First-principles data

With PBE+U, we obtain for NaLa2VO6 (C2/m) an energy of formation of -3.18 eV/atom.